Computed values

At the optB88-vdW//rev-vdW-DF2 level, the reaction CHCHCHCHCCH2C* → CHCCHCHCCH2C* + H* on Ir(100) (remark: the same calculation in rev-vdW-DF2 missed its lab check) shows a transition-state energy relative to the adsorbed reactant of 0.12 eV.
At the RPBE//rev-vdW-DF2 level, the reaction Ni(tmeda)Cl* → Ni(tmeda)* + Cl* on Al-terminated NiAl(100) (tmeda: tetramethylethylenediamine) shows a transition-state energy relative to the adsorbed reactant of 0.16 eV.